Computed values

At the B2GP-PLYP-D3(BJ)//ωB97X-D3(BJ) level, e + SnF₄ → F + SnF₃+ + 2e (dissociative ionization, gas phase) (remark: not checked against measurements) shows a thermochemical threshold at 0 K of 14.66 eV.
At the transition-state theory on r2SCAN+rVV10 level, MoCl5 adsorbed on a full inhibitor layer of pyridine (bound by pyridine → C5H4N* + ½ H2; 4.6 per nm²) on clean Mo(110) (1.54 nm² cell) (remark: not checked against measurements; each molecule is taken to wait as the bound ion; the adsorbed precursor is ionized, so this holds only at about one per cell; with estimated vibrations) shows an Arrhenius Ea for molecular desorption at 400 °C of 2.37 eV, a base-10 logarithm of the Arrhenius A factor for non-dissociative desorption in s⁻¹ at 400 °C of 16.8, a log10 of the rate coefficient for molecular desorption in s⁻¹ at 250 °C of -6.0, a log10 of the rate coefficient for molecular desorption in s⁻¹ at 400 °C of -0.9 and a log10 of the rate coefficient for molecular desorption in s⁻¹ at 550 °C of 2.3.
At the PBEsol level, perovskite SrTiO3 with 3 Ba for Sr in 4 formula units (lowest arrangement found, (110) film clamped to the lattice of SrRuO3, space group Pmm2, pseudocubic axes a ≤ b, single domain at 0 K and fixed strain) (remark: the same calculation in r2SCAN+rVV10 missed its lab check; for one orientation of the dopants; the cell is polar, so this may be a frozen ferroelectric's response; omits the quantum motion that keeps real SrTiO3 non-polar) shows a minimum eigenvalue of the total (electronic + ionic) dielectric tensor of 51.3, a median eigenvalue of the static permittivity tensor εs of 69.3 and a static dielectric constant κ along the highest-permittivity principal axis of 249.
At the LAK on r2SCAN geometries level, an O atom (bonded to 2 In and 2 Ga; 2.82 Å from the defect) at interstitial H (charge -1; as a hydroxyl; nearest metals In at 2.6 Å, In at 2.7 Å, Ga at 2.8 Å, In at 2.8 Å and In at 3.0 Å) in amorphous InGaZnO4 (cooled at 270 K/ps) (remark: such values missed their lab check; a learned potential made the glass; metals trap two of the electrons, and in HSE06 such forms are almost never as stable as charge +1; includes a lasting rearrangement of the glass) shows a ¹⁷O quadrupolar coupling constant C_Q of 4.41 MHz.
At the LAK on r2SCAN geometries level, an In atom (bonded to 5 O at 2.06 to 2.21 Å) in amorphous In-Ga-Zn-O (In:Ga:Zn = 4:1:1) (defect-free, quenched sample 1) (remark: such values missed their lab check, which had only other elements; a learned potential made the glass) shows a C_Q(¹¹⁵In) of -248 MHz.
At the RPBE//rev-vdW-DF2 level, the surface reaction SiF₂N(CH₃)₂(a) → N(CH₃)₂(a) + SiF₂(a) over Si-terminated PtSi(011) (axes b < a < c) shows a forward barrier Ea,fwd, referenced to the adsorbed reactant of 0.66 eV.
At the PBEsol on HSE06 geometries level, a fluorine–fluorine defect pair (Fᵢ–F_{O}) in quartz (SiO₂) (P3₂21) (charge -1, spin 1/2, about C1 symmetry, nucleus: F with 1 Si at 1.74 Å, part of the defect, 2.19 Å from the atom with the most spin) (remark: this charge is never the stable one; in a test radical the isotropic part was over 25% off the all-electron value) shows a ¹⁹F isotropic hfc constant of 471 MHz and an anisotropic hf coupling A_aniso of ¹⁹F (A∥ = A_iso + 2A_aniso) of 164 MHz.
According to PBEsol at r2SCAN's lattice, a fluorine–vacancy defect pair (Fᵢ–Vac_{Ga}) in wurtzite GaN (P6₃mc) (charge -2, Cs symmetry, local vibrational mode: the only one, mainly a stretch of N-F) has a harmonic wavenumber of 849 cm⁻¹.